Calculated properties

compound; theory; remark; formation energy by the RPA [eV per atom]
Heusler Cu2TiAl; the RPA on formation and cohesion (on PBEsol's orbitals); from hcp Ti; -0.32